DFT (PBEsol) run on orthorhombic Rb2PdPtO4 in Amm2 finished: volume = 21 Å^3/atom
r2SCAN+D3(BJ) run on triclinic ordered Hf0.4Zr0.6Se2 in P-1, As on the Se site (As_Se) (site 3 of 5), 1-in-20 replacement finished: lattice constant a = 3.774 angstrom, b = 8.924 angstrom, lattice constant c = 11.71 angstrom, mean distance between the dopant and its 3 nearest neighbours = 2.643 angstrom, lattice volume change on a per-atom basis = -1.571 %
HSE06 hybrid DFT run on Y3FeAg in P21/m, (010) surface, 5.7 Å film finished: calculated VBM–CBM gap = 0.0 eV
DFT-LDA run on In2Ga4Te5Se in Cm finished: hole effective mass (harmonic mean over directions) = 0.304 m_e
r2SCAN meta-GGA run on tetragonal PtCo2RuAl4 in I4/mmm finished: ρ_calc = 8.617 g/cc, mean nearest-neighbour (NN) spacing = 2.503 angstrom, lattice constant a = 4.164 angstrom, lattice constant c = 23.20 angstrom, average bond length from Co to its 8 closest atoms = 2.502 angstrom, average bond length from Ru to its 8 closest atoms = 2.514 angstrom
vdW-DF-cx run on monoclinic Zr3TaCr8 in Cm finished: density of states within about 0.4 eV of the Fermi energy = 0.747 states/eV per atom
DFT (PBEsol) run on L21 MgNi2Sb, Mn on the Ni site (Mn_Ni), 1-in-16 replacement finished: density of states within about 0.4 eV of the Fermi energy = 0.471 states/eV per atom, spin polarization ratio near the Fermi energy = 0.13 %, M_tot per cell = 2.672 μ_B, largest atomic spin magnetic moment = 2.787 μ_B
DFT (PBEsol) run on tetragonal Cd2HgS2Se in I-4m2, neutral Hg antisite on the Cd site (Hg_Cd), relative to the pure elements, supercell of 30 atoms finished: E_f = 0.8 eV
SevenNet-l3i5 (machine-learned potential) run on monoclinic Bi2InS4Cl in C2/m, (010) surface plane, thickness t = 3.9 Å finished: specific surface energy = 0.1 J m⁻²
HSE06 hybrid DFT run on MAX-phase Mo2GaC, (10-10) surface plane, thickness t = 10.5 Å finished: vacuum work function = 3.9 eV
r2SCAN meta-GGA run on LaC8 in P6/mmm finished: density of states within about 0.4 eV of the Fermi energy = 0.186 states/eV per atom
r2SCAN meta-GGA run on rhombohedral La3Ir8In in R3m, Ge on the In site (Ge_In), 1-in-4 replacement finished: lattice constant a = 5.440 angstrom, lattice constant c = 26.26 angstrom, mean distance between the dopant and its 16 nearest neighbours = 3.259 angstrom, lattice volume change on a per-atom basis = 0.255 %
HSE06 hybrid DFT run on orthorhombic YIrZn in Cmcm, (100) surface plane, thickness t = 6.2 Å finished: calculated VBM–CBM gap = 0.0 eV
PET-OMat-S (machine-learned potential) run on tetragonal MgCu2SiSe4 in I-42m, (100) surface plane, thickness t = 11.3 Å finished: specific surface energy = 0.6 J m⁻²
r2SCAN meta-GGA run on Mg6Ir2Rh, (0001) film, ~8 Å thick, indexed on the ordered crystal's axes, outermost Mg replaced by Ag finished: vacuum work function = 4.2 eV
r2SCAN+D3(BJ)+SOC run on tetragonal YSc2Pt9 in P4/mmm finished: density of states within about 0.4 eV of the Fermi energy = 0.626 states/eV per atom
HISS run on rhombohedral MnC2O6 in R-3, sheet, 4 monolayers (remark: doubtful: the result may have an error that comes from the set-up or the analysis) finished: electron band mass = 5.69 m_e
r2SCAN+D4 run on Ba3InSe4Cl in I4/mcm, neutral Li interstitial, 36-atom cell, from the pure elements (remark: doubtful: it includes the strain energy of another functional's geometry) finished: E_f = 0.5 eV
HISS run on monoclinic Si in P21/m, (001) surface plane, 15.7 Å thick hydrogen-passivated film finished: electron affinity = 3.6 eV
OFR2 run on monoclinic IrSnS4 in C2/m, sheet, 4 monolayers finished: density of states within about 0.2 eV of the Fermi energy = 0.676 states/eV per atom
r2SCAN meta-GGA run on orthorhombic NbW3Mo8 in Cmmm finished: lattice constant a = 4.480 angstrom, b = 9.482 angstrom, lattice constant c = 8.973 angstrom, ρ_calc = 12.30 g/cc, mean nearest-neighbour (NN) spacing = 2.729 angstrom, smallest interatomic separation = 2.721 angstrom
SCAN run on orthorhombic GaSBr in Pmn21, sheet, 1-layer slab finished: electron affinity = 4.1 eV
SevenNet-0 (machine-learned potential) run on rhombohedral TaNb5C6 in R32, B on the C site (B_C) (site 3 of 3), 1-in-12 replacement finished: substitution energy E_sub = 0.8 eV
DFT (PBEsol) run on orthorhombic Nb2WSi6 in C222 finished: density of states within about 0.4 eV of the Fermi energy = 0.312 states/eV per atom, Hill-averaged shear modulus G_H = 155.8 GPa, Young's modulus (Voigt–Reuss–Hill average) = 371.7 GPa, Poisson's ratio (Hill) = 0.193
HSE06 hybrid DFT run on monoclinic ScZr5N6 in C2/m finished: density of states within about 0.4 eV of the Fermi energy = 0.239 states/eV per atom
r2SCAN meta-GGA run on trigonal Ta5WAl2C4 in P-3m1, neutral interstitial Ta (Ta_i), relative to the pure elements, supercell of 48 atoms (remark: doubtful: the cells may differ in a second way, such as a distortion that only some of them made, so their differences needn't come from the stated change) finished: E_f = 2.5 eV
r2SCAN meta-GGA run on monoclinic Ag3O4 in P21/c (remark: doubtful) finished: heat of formation = -0.1 eV per atom
HSE06 hybrid DFT run on tetragonal RhAg2Zn5 in I4/mmm, (100) surface plane, thickness t = 9.8 Å finished: vacuum work function = 4.3 eV
HSE06 hybrid DFT run on rhombohedral MnNi2Al4 in R-3m finished: density of states within about 0.4 eV of the Fermi energy = 0.218 states/eV per atom, spin polarization ratio near the Fermi energy = 25.70 %, largest atomic spin magnetic moment = 3.825 μ_B
r2SCAN meta-GGA run on orthorhombic Sc2Fe4SiGeC2 in Amm2 finished: B_0 = 194 GPa
r2SCAN meta-GGA run on orthorhombic K2SiP2 in Ibam, Al on the Si site (Al_Si), 1-in-6 replacement finished: substitution energy E_sub = 0.1 eV
HSE06 hybrid DFT run on monoclinic Ga2Al3Sb2P3 in Cm finished: volume = 23 Å^3/atom